Computed values

We ran DFT-PBE on Fe5Co2Pd3 (#123) and found that its V/N is 13 Å^3/atom. We ran DFT-PBEsol on a neutral Cu vacancy in chalcopyrite CuInSe2 (I-42d) (32-atom cell) and found that its average outward displacement of the defect's nearest neighbors is -0.115 Å and its greatest distance moved by any host atom is 0.117 Å. When Ga substituting for Sn in SnF2 (P41212) (1 in 8) is calculated with HSE06@PBE, the computed energy gap between occupied and unoccupied states is 1.737 eV, the total spin magnetic moment of the cell is 1 μB and the largest local magnetic moment (spin contribution) is 0.342 μB. When an Ag_{Si} center in HfSiO4 (#65) (1/4 substitution) is calculated with DFT-PBEsol, the unit cell dimension a is 6.404 Å, the length of lattice vector b is 6.515 Å, the unit-cell parameter c is 3.038 Å, the avg. dopant–NN distance (6 neighbors) is 2.125 Å and the relative change in volume per atom is 4.585 %. When a (001)-oriented B31 NiSi surface (5.6 Å thin film) is calculated with DFT (LDA) (remark: doubtful: it includes the strain energy of another functional's geometry), the surface energy γ is 2.1 J m-2. We ran DFT-PBEsol on PbF2 (#71) (ε_biaxial = +1.6%, strain plane (110)) and found that its unit cell dimension a is 4.088 Å, its length of lattice vector b is 4.234 Å and its unit-cell parameter c is 5.987 Å. We ran DFT-PBEsol on a (100)-oriented HfTiO4 surface (#119) (3.9 Å thin film) and found that its computed E_gap is 3.8 eV. In experiments on HfTiO4 (orthorhombic, Pbcn), the optical gap is 3.42 eV (film, annealed, indirect allowed transition, XPS Hf:Ti 0.38:0.62, optical absorption). When a V_{Hg}^{0} center in Hg2SSe (#115) (32-site supercell, all Δμ = 0 relative to the elemental phases) is calculated with PET-OMAD-S (machine-learned potential), the E_form is 2.1 eV.